First-principles data

| crystal | space group | system | method | B_0 [GPa] |
|---|---|---|---|---|
| Zn₄Ni₂PtPd | Pmmm | 1/1 SL | DFT (PBE) | 151 |
| PtPdGe₂ | Pmc2₁ | 1/1 SL | MACE-MPA-0 (machine-learned potential) | 128 |
| HfScN2 | P4/nmm | 2 + 2 superlattice | DFT (PBE) | 231 |
| MoWCSi | P3m1 | - | PET-OMat-S (machine-learned potential) | 259 |
| ordered Sn₀.₅Ge₀.₅Te₀.₅Se₀.₅ | Cm | 2/2 SL | PET-MAD-S 1.6 (machine-learned potential) | 28 |
| Zn4TeSeS2 | P-4m2 | 1 + 1 superlattice | Stillinger-Weber (force field) | 90 |
| ordered Mg₀.₂₅Cd₀.₂₅Zn₀.₅O | Pm | 1/1 SL | SevenNet-l3i5 (machine-learned potential) | 114 |
| PbGeC₂ | P6₃mc | - | PET-OMat-S (machine-learned potential) | 122 |